Calculated properties

formula & symmetry & theory & E_f [eV atom⁻¹] \\
\hline
NbSSe & P-6m2 & PBE+D3(BJ) & -1.00 \\